{"formula": "vapor-phase oxidative addition (OA) step RhCl(PF3)2 + N2H4 → Rh(NH2)2Cl(PF3)2", "xc": "transition-state theory with Eckart tunneling on ωB97M-V//ωB97X-D3(BJ)", "remark": "this method missed its lab check on rates; spin-contaminated; needs a change of spin, so may be far slower; may be far slower at low pressure; the pair may be trapped as a complex", "decadic logarithm of the infinite-pressure rate coefficient in cm³ s⁻¹ molecule⁻¹ for the singlet route at 100 °C": -24.1, "decadic logarithm of the infinite-pressure rate coefficient in cm³ s⁻¹ molecule⁻¹ for the singlet route at 200 °C": -22.1, "decadic logarithm of the infinite-pressure rate coefficient in cm³ s⁻¹ molecule⁻¹ for the singlet route at 300 °C": -20.8, "decadic logarithm of the infinite-pressure rate coefficient in cm³ s⁻¹ molecule⁻¹ for the singlet route at 400 °C": -19.8}
{"formula": "Cl-terminated m-HfO2(-111) (9.2 Cl nm⁻²)", "case": "reaction Hf* + PEt3(g) → Hf(PEt3)* at a top Hf atom (originally bonded to 4 O and 3 Cl), 1.31 nm² surface cell", "xc": "HSE06-D3(BJ)//r2SCAN+rVV10", "remark": "not checked against measurements; a state may be metastable; includes the strain of a crowded layer; may include a rearrangement of the surface", "ligand uptake energy (negative = exothermic) [eV]": -1.57}